Q: What does LDA give for Li2CN2 (I4/mmm, #139)?
A: The hole effective mass (harmonic mean over directions) is 1.041 m₀.

Task: estimate the r2SCAN+rVV10 result for KNa4CuO2Se (P4/mmm, #123) (uniaxially strained by +1.5% along [001]).
Answer: mean atomic volume 20.6 Å³ per atom